Simulation summary

Compound & Symmetry & Functional & Result \\
\hline
NaLuTe2 & R-3m & PBE & shear modulus 19.2 GPa; Young's modulus 48 GPa \\
Mg2ZnN2 & #164 & r2SCANh & computed band gap 2.0 eV \\